Simulation summary

a shorted capacitor of wurtzite Al0.67Sc0.33N (0001) between Al(111) electrodes, 8 cation planes thick, ordered alloy with zigzag chains of the rarer cation, fcc Al strained to fit the film, abrupt single-domain model, polarized from bottom to top, with one N moved from the film's outermost layer into the electrode at the top interface, one per 55 Å², neutral cell by r2SCAN+rVV10 (remark: not checked against measurements; an electrode reconstructed) -> nearest Sc-to-vacancy distance (relaxed) 2.11 Å, nearest Al-to-vacancy distance (relaxed) 1.96 Å, distance from the moved N to the nearest Al after relaxation 1.86 Å